FePtCu2 (I-4m2), neutral point defect Fe_Cu (site 1 of 2), 32-atom supercell; r2SCAN meta-GGA; density of states within about 0.4 eV of the Fermi level 0.564 states/eV per atom; spin polarisation near the Fermi level -55.98 %; net spin moment of the cell 32.01 μB; largest spin moment on one atom 3.344 μB
Zr5Te4 (I4/m), point defect Mg_Zr (7-fold site), 1 in every 15 substituted; HSE03; density of states within about 0.4 eV of the Fermi level 0.555 states/eV per atom